Computed values

MgB2SeS3 in #8, (100)-plane biaxial strain: +2.25%
functional: HSE06
softest optical mode frequency at q = 0 (negative if unstable): 101.7 cm-1